HfCl₄ on alpha-Al₂O₃(1-102) bearing 4.1 singly coordinated OH and 4.1 bridging OH per nm² (non-dissociative adsorption, θ = 0.82 nm⁻²) was studied in r2SCAN+rVV10 (remark: a bond of the surface opens), where its minimum Cl-Al distance between adsorbate Cl and surface Al equals 2.29 Å, its minimum Hf-O distance between adsorbate Hf and surface O equals 2.18 Å, its length of the shortest O-H···Cl H-bond, measured from the surface H atom to the acceptor equals 2.27 Å and its largest adsorption-induced change in Hf-Cl bond length equals 0.308 Å. adsorbed Al(CH₃)₂ClI on the Al-terminated γ-TiAl(110) surface was studied in rev-vdW-DF2, where its nearest surface Al distance from adsorbate Cl equals 2.42 Å, its nearest surface Al distance from adsorbate I equals 2.81 Å, its d(Al–C) in the adsorbate equals 1.96 Å, its d(Al–Cl) in the adsorbate equals 2.31 Å and its d(Al–I) in the adsorbate equals 2.72 Å.